{"formula": "alpha-quartz GeO2", "sg": "P3121", "case": "vacancy of O next to interstitial H, charge +1, C1 symmetry, local vibrational mode: the 2nd highest of 4, a bend or wag of H across its bond to O", "xc": "DFT-r2SCAN", "isotope shift of the harmonic wavenumber (¹⁸O in place of ¹⁶O at an O 1.00 Å from the defect's H) [cm-1]": -4.9}